| crystal | space group | method | magnetization [T] | spin polarisation at the Fermi level [%] |
|---|---|---|---|---|
| monoclinic GaPdBa4 | C2/c | r2SCAN | 0.035 | 33 |